Computed values

Within WC, orthorhombic HfTaPt$_{4}$ (Cmmm, #65) (remark: doubtful: it includes the strain energy of another functional's geometry) is found to have an excess enthalpy over a mechanical mixture of I4/mmm HfPt$_{2}$ and I4/mmm TaPt$_{2}$ of -15.75 meV per atom.
HfTa3Pt8 (Immm) was studied in DFT (r2SCAN) (remark: doubtful: the cell and its end members may not have kept one structure), where its excess enthalpy over a mechanical mixture of I4/mmm HfPt$_{2}$ and I4/mmm TaPt$_{2}$ equals -13.83 meV per atom.